First-principles data

DFT (PBEsol) predicts that the Sb_5 cluster on Ru(0001) with a 1/4 ML (2×2) O overlayer in hcp hollow sites (most stable structure located, not reacted with the substrate) (remark: the same calculation in r2SCAN+rVV10 missed its lab check) has an energy released per atom when isolated adatoms aggregate into the cluster (positive if exothermic) of -0.21 eV, a single-atom removal energy, referenced to an isolated adatom on the surface of -0.14 eV and an average binding energy per atom of the supported cluster, free-atom reference (positive = bound) of 4.18 eV.